Simulation summary

According to GLLB-SC, K2NiF4-type strontium orthostannate (I4/mmm, tetragonal) (-2% biaxial strain in the (001) plane) has a hole effective mass mh* harmonically averaged over directions of 1.975 m₀.
At the DFT (PBE) level, Ge2SiN4 (R3m, rhombohedral) shows an enthalpy of formation of -0.22 eV atom⁻¹.